Computed values

[r2SCAN+rVV10] TiCr2 (Fd-3m), Cu-on-Cr substitution, on 1 of 16 sublattice sites: density of states within about 0.4 eV of the Fermi level = 0.754 states/eV per atom
[BEEF-vdW] HfTiAl2 (P4/mmm), Zr substituting for Hf, 1 in 8: density of states within about 0.4 eV of the Fermi level = 0.815 states/eV per atom
[r2SCAN] Zr15SnNb4C8N12 (Cm): density of states within about 0.4 eV of the Fermi level = 0.251 states/eV per atom
[PBEsol] CaScGa (P4/nmm) (remark: doubtful: the average over energy may be far from the value at the Fermi level itself, and can even change the other way): density of states within about 0.4 eV of the Fermi level = 0.751 states/eV per atom
[HSE06] cubic perovskite BaNbO3 (Pm-3m), Ti substituting for Nb, 25% Ti: density of states within about 0.4 eV of the Fermi level = 0.227 states/eV per atom
[HSE06] RuIrCu2Al8 (C222), Pb-on-Al substitution (next to 11 Al, 2 Cu, 1 Ir and 1 Ru), on 1 of 24 sublattice sites: density of states within about 0.4 eV of the Fermi level = 0.305 states/eV per atom
[HSE06] Ca3Ag3Ga (P-1), Cd-on-Ga substitution, on 1 of 4 sublattice sites: density of states within about 0.4 eV of the Fermi level = 0.478 states/eV per atom
[EV93] YZrCo2 (P4/mmm), Hf-on-Zr substitution, on 1 of 8 sublattice sites: density of states within about 0.4 eV of the Fermi level = 0.544 states/eV per atom, spin polarisation near the Fermi level = 29.65 %, net spin moment of the cell = 10.38 μB, largest spin moment on one atom = 1.137 μB